With HSE, we obtain for an added F atom (bonded to 1 Si at 1.61 Å; 0.7 Å into the amorphous SiO2 from the interface) at a Si dangling bond (backed by three Si) with added F (charge 0; 0.1 Å into the Si from the interface) in a stack of SiO2 film on the Si(001) substrate in model 3 (remark: one small model of the interface) a fluorine partial atomic charge (IAO scheme, ground state) of -0.53 e.